First-principles data

We ran detailed balance with unit sticking on optB88-vdW//rev-vdW-DF2 on CH2CHCCH adsorbed on the Mo (321) facet (remark: the same calculation in rev-vdW-DF2 missed its lab check on binding energies) and found that its log10(kd/s⁻¹) for desorption at 200 °C is -31.3, its log10(kd/s⁻¹) for desorption at 300 °C is -22.5 and its log10(kd/s⁻¹) for desorption at 400 °C is -16.3.